orthorhombic Sr(OCN)2 [Fdd2] was studied in DFT (r2SCAN), where its E_f equals -1.25 eV/atom.

Within r2SCAN+rVV10, tetragonal ZnIn4Sb5 [I-4] is found to have an E_f of -0.14 eV/atom.

Within DFT (r2SCAN), orthorhombic ordered Ba0.75Sr0.25Sn0.75Si0.25 [Imm2] is found to have an E_f of -0.74 eV/atom.

Within r2SCAN+rVV10, orthorhombic KAgI2 [Pnma] is found to have an E_f of -0.96 eV/atom.

orthorhombic Li3CuS2 [Ibam] was studied in r2SCAN+D4, where its E_f equals -1.18 eV/atom.

Within DFT (r2SCAN), tetragonal CsAgCl2 is found to have an E_f of -1.47 eV/atom.

Within DFT (r2SCAN), tetragonal LiMgSb [P4/nmm] is found to have an E_f of -0.61 eV/atom.

Within DFT (r2SCAN), tetragonal ThIrB4 [I4/mmm] is found to have an E_f of -0.64 eV/atom.

Within r2SCAN+D3, behoite (Be(OH)2) is found to have an E_f of -1.83 eV/atom. Experimentally, Be(OH)2 (P212121) has a formation enthalpy of -902.5 kJ/mol (298 K).

hexagonal CaNbAsSe [P6_3mc] was studied in hybrid DFT (HSE06), where its E_f equals -1.16 eV/atom.

K2MoSe4 [P21/m] was studied in r2SCAN+rVV10, where its E_f equals -0.95 eV/atom.

orthorhombic LiGe2N3 [Cmc2_1] was studied in r2SCAN+rVV10, where its E_f equals -0.51 eV/atom.

Within r2SCAN+rVV10, CaPb2TeO6 [P21/c] is found to have an E_f of -1.79 eV/atom.

Within DFT (r2SCAN), tetragonal Ni2GaAl2Si [P-4m2] is found to have an E_f of -0.46 eV/atom.

Within r2SCAN+rVV10, hexagonal BiB3S6 [P-6c2] is found to have an E_f of -0.44 eV/atom.

Within DFT (r2SCAN), monoclinic Na2Ag3Sb5Te10 [C2/m] is found to have an E_f of -0.26 eV/atom.

Within DFT (r2SCAN), Sr2RuH4 [P4/mmm] is found to have an E_f of -0.51 eV/atom.

cubic RhP3 [Im-3] was studied in DFT (r2SCAN), where its E_f equals -0.67 eV/atom.

monoclinic Sn2Ta2O7 [Cc] was studied in DFT (r2SCAN), where its E_f equals -2.41 eV/atom.

Within DFT (r2SCAN), orthorhombic Li2TlBO3 [Pmmn] is found to have an E_f of -2.00 eV/atom.

Within DFT-PBEsol, CsCl-type CaHg [Pm-3m] is found to have an E_f of -0.62 eV/atom. When it is measured, the formation enthalpy is -114 kJ/mol (298 K, Knudsen effusion mass spectrometry).

Within DFT (r2SCAN), Sr2FeSi2O7 [P-421m] is found to have an E_f of -2.94 eV/atom.

Within optB86b-vdW, trigonal SnSiP [P-3m1] is found to have an E_f of -0.06 eV/atom.

hexagonal Er3CuSiS7 [P6_3] was studied in DFT (r2SCAN), where its E_f equals -1.75 eV/atom.

tetragonal Ta2N3 [P-4m2] was studied in DFT-PBEsol, where its E_f equals -1.23 eV/atom.

Within DFT (r2SCAN), VCoB3 [Cmcm] is found to have an E_f of -0.26 eV/atom.

trigonal CsRbPtC2 [P3m1] was studied in r2SCAN+rVV10, where its E_f equals -0.14 eV/atom.

orthorhombic BeHCl [I2_12_12_1] was studied in DFT (r2SCAN), where its E_f equals -0.84 eV/atom.

tetragonal YInSe [P4/nmm] was studied in r2SCAN+rVV10, where its E_f equals -1.31 eV/atom.

Within DFT-PBE, LaPt [Fm-3m] is found to have an E_f of -1.13 eV/atom. In the lab, LaPt (Cmcm) shows a formation enthalpy of -199 kJ/mol, or -1.03 eV/atom (298 K, high temperature calorimetry).

Within DFT-PBEsol, hexagonal TiWP2 [P6_3/mmc] is found to have an E_f of -0.92 eV/atom.

tetragonal PbIF [P4/nmm] was studied in r2SCAN+rVV10, where its E_f equals -1.69 eV/atom.